With DFT (PBE), we obtain for B2 RuAl (uniaxial strain ε = -4.5% along [001]) an electronic DOS in a window of about ±0.2 eV centered on the Fermi energy of 0.758 states/eV per atom, an average band velocity magnitude at E_F of 5.678 10⁵ m/s, an E_strain of 21.38 meV per atom and a uniaxial normal stress (compression negative) of -11.74 GPa. Calculations on Bi1 In4 Sb3 (space group P-4m2, no. 115) with SevenNet-0+D3(BJ) (machine-learned potential) yield a bulk modulus B_0 of 41 GPa.